DFT results

crystal & case & method & remark & average ionization potential of the two surfaces [eV] & EA (average of both surfaces) [eV] & theoretical energy band gap (counting any surface states) [eV] \\
\hline
isolated slab with 6 metal-atom layers built from bulk non-polar Pbcn ZrO$_{2}$ in the (100) orientation & reference cell for hkl: 5.0 × 5.6 × 5.2 Å, O → NH substitutions per face: 1 per 29 Å² & r²SCAN+rVV10 & not checked against measurements; the Pbcn crystal isn't quite a minimum; it may have no barrier to the lower form; sensitive to the arrangement of H; only metastable; the k-mesh can miss a band edge & 5.94 & 2.34 & 3.60 \\